With HSEsol, we obtain for Ca on Ga's site next to Ti on Ga's site in β-Ga2O3 [C2/m] (in its lowest form at each charge) (remark: the supercell may bias an open shell's anisotropy; not checked against measurements) a sensitivity of the defect formation energy to biaxial tensile strain in the (001) plane, charge state +1, electron chemical potential at the VBM of -212 meV/% and a formation energy change per unit tensile strain under [100] uniaxial stress, q = +1, EF at the valence band maximum of -34 meV/%.
Calculations on Mg_Al–La_Al in sapphire (alumina) (lowest-energy configuration for each charge state) with HSE06 (remark: the supercell may bias an open shell's anisotropy; not checked against measurements) yield a dE_f/dε for biaxial strain in the (001) plane, tension positive, q = 0 of -663 meV/%, a strain sensitivity of the defect formation energy under [100] uniaxial tensile stress, signed minimum over orientations (q = 0) of -277 meV/% and a highest slope of formation energy vs. tensile strain among defect orientations, uniaxial stress along [100], charge 0 of -202 meV/%.
With HSEsol, we obtain for Y_Hf–Ta_Hf in monoclinic hafnium oxide [No. 14] (lowest-energy configuration for each charge state) (remark: the supercell may bias an open shell's anisotropy; not checked against measurements) a sensitivity of the defect formation energy to biaxial tensile strain in the (001) plane, charge state +1, electron chemical potential at the VBM of -59 meV/% and a formation energy change per unit tensile strain under [100] uniaxial stress, q = +1, EF at the valence band maximum of -2 meV/%.